When tetragonal Pb<sub>2</sub>HgH<sub>6</sub> (I4/mmm) is calculated with r²SCAN, the density of states within about 0.2 eV of the Fermi level is 0.160 states/eV per atom. Experimentally, TiN (Fm-3m) has a shear modulus of 173 GPa (Brillouin scattering), a Young's modulus of 450 GPa (298 K), a C11 of 625 GPa (cubic) and a C12 of 171 GPa (cubic). When rock-salt TiN (Fm-3m) is calculated with LDA, the density of states within about 0.2 eV of the Fermi level is 0.394 states/eV per atom, the mean Fermi velocity is 7.426 10⁵ m/s, the shear modulus (Hill average) is 209.2 GPa, the Young's modulus (Hill average) is 515.1 GPa, the elastic constant C11 is 684.5 GPa and the elastic constant C12 is 136.5 GPa. We ran PBE on rock-salt MnO (Fm-3m) (remark: not the ground state) and found that its density of states within about 0.2 eV of the Fermi level is 0.436 states/eV per atom, its mean Fermi velocity is 3.373 10⁵ m/s and its spin polarisation near the Fermi level is 44.13 %. We ran RPBE on B2 NiAl and found that its density of states within about 0.2 eV of the Fermi level is 0.420 states/eV per atom and its mean Fermi velocity is 7.194 10⁵ m/s. When LiMg2Pt (Fm-3m) (-1% biaxial strain in the (111) plane) is calculated with PBE, the density of states within about 0.2 eV of the Fermi level is 0.362 states/eV per atom, the mean Fermi velocity is 8.258 10⁵ m/s, the energy relative to the unstrained cell is 1.885 meV/atom and the mean in-plane stress, positive in tension is -1.702 GPa. When tetragonal Cr<sub>2</sub>In (I4/mmm) (+5.4% shear strain between [100] and [001]) is calculated with PBEsol, the density of states within about 0.2 eV of the Fermi level is 0.916 states/eV per atom, the mean Fermi velocity is 2.719 10⁵ m/s, the energy relative to the unstrained cell is 12.74 meV/atom and the shear stress is 5.320 GPa. We ran WC on trigonal NbCrCN (P3m1) (+3% biaxial strain in the (11-20) plane, other dimensions held) and found that its density of states within about 0.2 eV of the Fermi level is 0.211 states/eV per atom. When GaSr2VO6 (P4/mmm) is calculated with LDA+U, the density of states within about 0.2 eV of the Fermi level is 0.077 states/eV per atom. We ran r²SCAN on trigonal SbB<sub>2</sub>P<sub>3</sub> (P3m1) (on the lattice of GaB2P3) and found that its density of states within about 0.2 eV of the Fermi level is 0.317 states/eV per atom. We ran PW91 on cubic Ti<sub>3</sub>Fe<sub>5</sub> (Im-3m) and found that its density of states within about 0.2 eV of the Fermi level is 0.631 states/eV per atom, its spin polarisation near the Fermi level is 43.57 % and its largest spin moment on one atom is 2.382 μB. When orthorhombic NbMoO<sub>5</sub> (Amm2) (-1.5% biaxial strain in the (001) plane) is calculated with PBE, the density of states within about 0.2 eV of the Fermi level is 0.305 states/eV per atom and the spin polarisation near the Fermi level is -5.15 %. We ran PBEsol on LiSi (Fd-3m) and found that its density of states within about 0.2 eV of the Fermi level is 0.422 states/eV per atom. When AuCuSnBi (P3m1) is calculated with r²SCAN, the density of states within about 0.2 eV of the Fermi level is 0.420 states/eV per atom. When tetragonal LuNi<sub>2</sub>B<sub>2</sub>C (I4/mmm) (+3.6% biaxial strain in the (110) plane) is calculated with PBEsol, the density of states within about 0.2 eV of the Fermi level is 0.489 states/eV per atom, the energy relative to the unstrained cell is 34.20 meV/atom and the mean in-plane stress, positive in tension is 14.32 GPa. We ran PBE on hexagonal HfC (P6<sub>3</sub>/mmc) (on the lattice of HfN) and found that its density of states within about 0.2 eV of the Fermi level is 0.229 states/eV per atom. We ran PBEsol on A15 Ta3Au (Pm-3n) (-1.5% biaxial strain in the (110) plane) and found that its density of states within about 0.2 eV of the Fermi level is 1.337 states/eV per atom, its energy relative to the unstrained cell is 7.351 meV/atom and its mean in-plane stress, positive in tension is -4.808 GPa.